Computed values

## cubic TaC (tantalum monocarbide) (space group Fm3̄m, cubic), interstitial fluorine diffusion, at rest F takes a site of C and pushes that atom out, under 1 bar each of HF and H2, as if the solution stayed dilute and no compound formed
r²SCAN + harmonic transition-state theory results
remark: not checked against measurements; one saddle of the network is mostly a move of host atoms, with an assumed prefactor
base-10 logarithm of the permeability in atoms per meter per second at 100 °C: -71.2
base-10 logarithm of the permeability in atoms per meter per second at 400 °C: -31.7
base-10 logarithm of the permeability in atoms per meter per second at 800 °C: -13.3

## amorphous SiBCN containing 8 atomic percent hydrogen (modeled as Si₂₈B₂₄N₅₄C₈H₁₀), reaction B-C + H2O → B-OH + H-C of one molecule with one B-C bond, one 1.59 Å B-C bond singled out for a low TS, attacked B center bearing 2 N and 1 C, outgoing C attached to 3 B and 1 Si with its other bonds 99°, 116° and 126° from the one that breaks
transition-state theory on r²SCAN+rVV10 results
remark: not checked against measurements; the glass is a bond-switching model; no tunnelling or back reaction
log10 of the pre-exponential factor in s⁻¹ at 25 °C, including the zero-point contribution: 15.4
log10 of the pre-exponential factor in s⁻¹ at 400 °C, including the zero-point contribution: 14.2
log10 of the pre-exponential factor in s⁻¹ at 900 °C, including the zero-point contribution: 14.0

## aqueous-phase HF₂⁻ attack cleaving the Ti–N linkage of the Ti(OH)₃-NH₂ cluster representing an oxidized titanium nitride surface, 3 additional explicit water molecules, 1 M etchant, pathway in which the metal first binds the incoming group
r²SCAN-D4/SMD//B3LYP-D4 results
remark: this method missed its lab check; includes the metal's uptake of water; the metal may hold too few waters
relative Gibbs energy of the pre-reactive complex (25 °C, separated reactants as zero): -5.4 kJ/mol
first transition-state free energy referenced to the reactants at infinite separation (titanium–fluorine bond formation, 25 °C): 2.9 kJ/mol
ΔG for forming the first intermediate, with the bond unbroken and a new non-water ligand on the metal, from the separate reactants at 25 °C: -42.4 kJ/mol
Gibbs free energy of TS2 (Ti–F bond formation) relative to the separated reactants at 25 °C: -23.7 kJ/mol
ΔG of the second intermediate vs. separated reactants (bond intact, new ligand other than H2O on the metal, 25 °C): -69.1 kJ/mol
free energy at 25 °C of the third activated complex (cleavage of the Ti-N bond) with the separated reactants taken as zero: -46.9 kJ/mol

## gaseous P(NH2)2, name: diamidophosphorus
ωB97M-V without VV10//ωB97X-D3(BJ) results
μ: 1.05 D

## cubic gallium(III) arsenide, vacancy on the arsenic sublattice, charge 0, spin 1/2, about Cs symmetry, nucleus: As with 4 Ga at 2.45 to 2.46 Å, 6.28 Å from the atom with the most spin, mean of 2 alike
DD-PBE0 on HSE06 geometries results
remark: this charge is never the stable one
spin density integrated over the atom's Voronoi cell: 0.018 electrons

## scission of surface-bound Mo(C₆H₆)(CO) into surface-bound Mo(CO) and C₆H₆ on Mo(110)
harmonic transition-state theory on RPBE//rev-vdW-DF2 results
remark: close to its periodic image, so may depend on the cell's size
log10 k_fwd (s⁻¹) at 200 °C: 6.0
log10 k_fwd (s⁻¹) at 300 °C: 7.3
log10 k_fwd (s⁻¹) at 400 °C: 8.2
base-10 logarithm of the per-site reverse rate constant in s⁻¹ at 300 °C and unit coverages: 9.0

## monoclinic hafnia (space group P2₁/c, monoclinic), sulfur incorporated on the oxygen sublattice paired with the fluorine interstitial, charge -1, on the O site with 3 Hf at 2.04 to 2.14 Å, atom: F with 3 Hf at 2.14 to 2.55 Å, 5 O at 2.26 to 2.58 Å and 1 S at 2.61 Å, part of the defect
DFT (r2SCAN) results
ground-state q_Bader(F): -0.80 e

## 4H-silicon carbide (space group P6₃mc, hexagonal), silicon divacancy, both on k sites of Si, spin moment 3 μB in charge state -1 and 4 μB in charge state -2
hybrid DFT (HSE06) results
remark: the same atoms are lower as another defect; the spin is unsure; the pair isn't bound at some charges
generalized coordinate change ΔQ, charge states -1/-2: 3.49 amu^½ Å
largest atomic displacement between the -1 and -2 charge states: 0.47 Å

## hexagonal gallium(III) nitride, gallium-on-nitrogen antisite defect, charge +3, spin 1/2, about Cs symmetry, nucleus: Ga with 4 N at 1.92 to 1.96 Å, 4.63 Å from the atom with the most spin, mean of 2 alike
hybrid DFT (HSE06) results
remark: this charge is never the stable one; the isotropic part lacks core polarization
isotropic hyperfine parameter a(⁶⁹Ga): 22.0 MHz
anisotropic part (A∥ − a_iso)/2 of the ⁶⁹Ga hyperfine interaction: 3.99 MHz

## fluorine incorporated in place of oxygen in an amorphous oxide of In, Ga and Zn in the atomic ratio 5:1:6, charge -1, as a fluoride ion, with two electrons trapped near it, with F bonded to Zn at 1.99 Å, Zn at 2.03 Å
DFT (r2SCAN) results
remark: a learned potential made the glass; in a larger cell the conduction band may take its electrons
highest defect-mode frequency in the harmonic, fixed-host approximation: 385 1/cm
AIM charge q(F) of that atom: -0.81 e

## clean β-Ga₂O₃(010) slab, surface Ga atom (bonded to 3 O, and to O of the adsorbate; 0.1 Å below the adsorbate-free surface's top heavy atom) beside the adsorbed product of the step MoO2Cl2 → MoO2Cl* + Cl*, coverage 0.73 × 10¹⁴ cm⁻²
PBEsol ΔSCF on r²SCAN+rVV10 geometries results
remark: its lab check passed, but had no case like this; the surface is metastable, as it has a lower form; the product may have lower forms
ΔE_B(Ga 2p3/2) relative to the substrate line: -0.10 eV

## CHCHCHCHCH adsorbed on the (111) facet of CoSi₂ with Si as the terminating layer
rev-vdW-DF2 results
remark: this method missed its lab check
ΔE_form (ref. CH₄(g) and H₂(g)): 5.33 eV

## isolated neutral Cr–Ga atom pair, lowest unrestricted SCF solution located
scalar-relativistic r²SCAN results
expectation value of S² at a separation of 0.6 Å: 0.76
expectation value of S² at a separation of 0.7 Å: 0.76
expectation value of S² at a separation of 0.8 Å: 0.76
expectation value of S² at a separation of 0.9 Å: 0.76
expectation value of S² at a separation of 1 Å: 0.81
expectation value of S² at a separation of 1.1 Å: 0.80

## Pca2₁ Hf₀.₅Zr₀.₅O₂ with Lu on 12.5% and Ta on 12.5% of the cation sites, zero stress, one Hf₁₂Zr₁₂Lu₄Ta₄O₆₄ special quasirandom structure (SQS)
DFT (PBEsol) results
remark: not checked against measurements
calculated band gap E_g (counting any defect levels): 3.53 eV

## a free-standing (001) film of 10 cation layers cut from brookite (Pbca) TiO2, indexed on a 9.2 × 5.4 × 5.1 Å cell, bare
one-shot HSE06 on r²SCAN+rVV10 orbitals and geometries results
remark: not checked against measurements; one-shot gaps come out too wide in this compound; the k-mesh can miss a band edge
electron affinity (EA) based on the bulk conduction band edge, averaged over the top and bottom surfaces: 3.93 eV

## octafluorocyclobutane adsorbed on bare α-Al2O3(0001), coverage 0.73 per nm², intact
r²SCAN+rVV10 results
net charge of the adsorbed species by Bader partitioning: -0.04 e
adsorption-induced vacuum level shift: -0.41 eV

## P-doped amorphous SiO2 (PSG) with eight Si atoms for every P atom (simulation cell Si₃₂P₄O₇₄), reaction Si-O + H2 → Si-H + H-O of one molecule with one Si-O bond, attack at the Si of one SiO4 unit, 1.63 Å bond taken as typical, leaving O shared by 2 Si with a bridging angle of 130°
r²SCAN on r²SCAN+rVV10 geometries results
remark: not checked against measurements; the glass is a bond-switching model
relative energy ΔE of the reactant complex (free gas + empty glass = 0): -0.03 eV

## w-Al₀.₆₇Sc₀.₃₃N(0001) capacitor (Pt(111) electrodes, shorted, V = 0), 6 cation monolayers, chemically ordered with zigzag rows of the minor cation, single-domain state, abrupt contacts to fcc Pt strained onto the film
r²SCAN+rVV10 results
remark: not checked against measurements; the film is so thin that its interfaces distort its middle
zero-field surface-normal polarization of the local structure at mid-thickness (layered hexagonal P6₃/mmc phase taken as P = 0): 109.1 μC/cm²
D-field in the middle of the film: 110.0 μC/cm²
out-of-plane strain at the film centre with respect to bulk constrained to the same in-plane lattice: 0.2 %

## CH₃CCHC* on Si-terminated HfSi(210) (cell axes b < c < a)
RPBE//rev-vdW-DF2 results
remark: the same calculation in rev-vdW-DF2 missed its lab check
ΔE_form (ref. CH₄(g) and H₂(g)): 5.13 eV

## gaseous AlHFCl⁺, doublet, cation of: chlorofluorohydridoaluminium
ωB97X-D3(BJ) results
zero-point vibrational energy (ZPVE): 0.228 eV

## BH2Cl adsorbed on Ru(0001)
r²SCAN+rVV10//rev-vdW-DF2 results
remark: the same calculation in rev-vdW-DF2 missed its lab check on binding energies
Gibbs free energy change on adsorption (harmonic) at 200 °C and 10 Pa: -1.76 eV
Gibbs free energy change on adsorption (harmonic) at 300 °C and 10 Pa: -1.50 eV
Gibbs free energy change on adsorption (harmonic) at 400 °C and 10 Pa: -1.24 eV

## amorphous InGaZnO4 of low density (5.53 g/cm³), In atom (neighbours O at 2.08, 2.10 and 2.24 Å; H at 1.68 Å; nearest metal In at 3.37 Å; 1.68 Å from the defect) at an O vacancy holding one H (charge 0; as H on metal; the missing O was bonded to 2 In and 1 Zn; nearest metals In at 1.9 Å, In at 2.3 Å, Zn at 2.4 Å, In at 3.2 Å and Zn at 3.3 Å)
LAK on r²SCAN geometries results
remark: not checked against measurements; a learned potential made the glass; the isotropic part lacks core polarization; this form is never the stable one in HSE06
isotropic part of the ¹¹⁵In hyperfine tensor: -235 MHz
smallest-magnitude principal value of the ¹¹⁵In hyperfine tensor: -221 MHz
second-strongest principal hyperfine coupling to the indium-115 nucleus: -239 MHz
principal ¹¹⁵In hyperfine coupling constant of greatest magnitude: -245 MHz

## N interstitial at the Σ3 (112)[11̄0] symmetric tilt grain boundary of CsCl-type RuAl, 4.59 solute atoms/nm²
DFT (r2SCAN) results
closest N-Al approach: 1.96 Å
closest N-Ru approach: 2.00 Å
QTAIM (Bader) atomic charge of the N solute: -1.67 e
change in grain boundary normal expansion with respect to the clean boundary: 0.25 Å

## an O vacancy in amorphous In-Ga-Zn oxide (In:Ga:Zn = 5:1:3), mean over 7 sites with 2 In + 2 Zn around the O site
hybrid DFT (HSE06) results
remark: a learned potential made the glass; not checked against measurements
lowest single-hop barrier, charge +2, vacancy moving: 0.67 eV

## HfO₂ + 6.25 at.% Ti (cation basis), orthorhombic Pbca, antipolar, film constrained in plane to the (001) net of the polar phase, biaxially strained by +3%, own lowest-energy orientation, alloy modeled by one Hf₃₀Ti₂O₆₄ SQS
HSE06 on r²SCAN+rVV10 geometries results
remark: not checked against measurements
calculated band gap E_g (counting any defect levels): 4.51 eV

## B-tantala, ruthenium incorporated on the tantalum sublattice
hybrid DFT (HSE06) results
r_min(Ru–O), charge state q = -3: 1.97 Å
distance of the Ru atom from the lattice site, charge -3: 0.27 Å

## the reaction SiI2CH2CHCH2* → SiICH2CHCH2* + I* on Si-terminated IrSi(011) (axes b < a < c)
optB88-vdW//rev-vdW-DF2 results
remark: the same calculation in rev-vdW-DF2 missed its lab check; the saddle has no imaginary mode on a rigid slab
activation energy (E_a) relative to the adsorbed reactant state: 0.13 eV

## beta-silicon nitride, vanadium incorporated on the silicon sublattice, ground-state configuration in each charge state
hybrid DFT (HSE06) results
remark: the supercell may bias an open shell's anisotropy; not checked against measurements
dΔE_f/dε for (001) in-plane biaxial strain (positive in tension), q = -1, ε_F = 0 at the VBM: -167 meV/%
minimum ∂E_form/∂ε over orientations, uniaxial tension along [100] with lateral relaxation, charge state -1, Fermi level at E_v: -94 meV/%
max ∂E_form/∂ε for [100] uniaxial stress, tension positive, maximum taken over orientations, charge state q = -1, ε_F = VBM: -17 meV/%

## the gas-phase dissociative electron attachment e⁻ + MoF5(SMe) → MoF4(SMe)⁻ + F
PBE0-D3(BJ)//ωB97X-D3(BJ) results
remark: not checked against measurements
thermochemical threshold at 0 K: 0.33 eV

## clean Si(001)-(2×1) surface with a nearby Ga atom in the nearest equivalent top site without a bond to the reaction site, reaction GeH4(g) → GeH3* + H* (dissociative adsorption) at the two atoms of one dimer (bare Si and bare Si), 2.36 nm² simulation cell
HSE06-D3(BJ)//r²SCAN+rVV10 results
remark: not checked against measurements
E_ads before reaction (negative = bound): -0.55 eV
product energy referenced to the separated reactants: -2.49 eV

## a shorted capacitor of polar (Pca21) Hf0.5Zr0.5O2 (111) between Ru(0001) electrodes, 6 cation planes thick, ordered alloy, hcp Ru strained to fit the film, abrupt single-domain model, polarization counted from cubic fluorite, with 1 O removed for each outermost cation at its top interface, polarized toward the top interface
TASK on r²SCAN+rVV10 geometries results
remark: not checked against measurements
internal electric field along the film normal (positive along the polarization): -2.8 MV/cm

## the gas-phase reaction TaCl(OiPr)4 → Ta(OiPr)4 + Cl
a collision-limit estimate on ωB97M-V//PBE0-D3(BJ) results
remark: not checked against measurements
common logarithm of an upper bound on the high-pressure-limit rate constant in s⁻¹ at 200 °C: -33.4
common logarithm of an upper bound on the high-pressure-limit rate constant in s⁻¹ at 300 °C: -24.7
common logarithm of an upper bound on the high-pressure-limit rate constant in s⁻¹ at 400 °C: -18.5